At the HSE06 on r2SCAN+rVV10 geometries level, rock salt Al0.67Sc0.33N with Zn on 4.17% of the cation sites and Ti on 4.17% of the cation sites (stress-free, one quasi-random Al28Sc16Ti2Zn2N48 cell) (remark: not checked against measurements) shows a highest filled level relative to the wurtzite phase's (aligned at the anions) of 0.84 eV and a lowest empty level relative to the wurtzite phase's (aligned at the anions) of -0.55 eV.
According to HSE06 on r2SCAN+rVV10 geometries, layered hexagonal (held flat) GaN with Ca on 4.17% of the cation sites and Hf on 4.17% of the cation sites (stress-free, one quasi-random Ga44Ca2Hf2N48 cell) (remark: not checked against measurements) has a highest filled level relative to the wurtzite phase's (aligned at the anions) of 0.54 eV and a lowest empty level relative to the wurtzite phase's (aligned at the anions) of -0.02 eV.